Computed values

r2SCAN+rVV10 predicts that the etch step (*O)SiF3 + HBr(g) → *OH + SiBrF3(g) (HBr breaking the last Si-O back bond; once the site has reacted with 2 HF) on α-cristobalite SiO2(101) with 4.9 single silanols per nm² (1.63 nm² cell) (remark: not checked against measurements; a proton is already shared or passed in the adsorbed state) has an E_ads of the reactant (negative if bound) of -0.42 eV.